Calculated properties

cubic ScAl₃ (Pm3̄m), Nb substituting for Al at the (111) coherent twin boundary, mirror twin, relative to the corresponding bulk site; r2SCAN (VASP) (remark: not checked against measurements; the reference site may not be converged); site energy (0.0 Å from the fault's middle, beside 8 Al and 4 Sc): -0.016 eV; site energy (2.3 Å from the fault's middle, beside 8 Al and 4 Sc): -0.071 eV; site energy (4.7 Å from the fault's middle, beside 8 Al and 4 Sc): 0.022 eV
cubic Ag (Fm3̄m), N in an interstitial site at the coherent twin boundary with (111) twin plane, vs. its ground-state site in the bulk crystal; r2SCAN (VASP) (remark: not checked against measurements); site energy (0.0 Å from the fault's middle, beside 3 Ag): 0.519 eV; site energy (1.1 Å from the fault's middle, beside 6 Ag): -0.103 eV; site energy (1.7 Å from the fault's middle, beside 4 Ag): 0.568 eV; site energy (3.6 Å from the fault's middle, beside 6 Ag): 0.000 eV; site energy (5.4 Å from the fault's middle, beside 4 Ag): 0.605 eV
cubic Co (Fm3̄m), Si solute atom at the (111) surface, with respect to substitutional Si on a mid-terrace top-layer Co site, unreconstructed stepped (332) surface with 11.3 Å wide terraces separated by close-packed, {111}-microfaceted B steps, one Si every 7.3 Å along the step direction; RPBE on rescaled PBEsol geometries (remark: not checked against measurements); site energy (in place of a step-edge Co atom): -0.11 eV; site energy (in place of a top-layer Co atom at the step's foot): 0.39 eV; site energy (attached to the step as an adatom, with the extra Co atom at the bulk's energy): 0.42 eV; site energy (as an adatom on the terrace, with the extra Co atom at the bulk's energy): 1.21 eV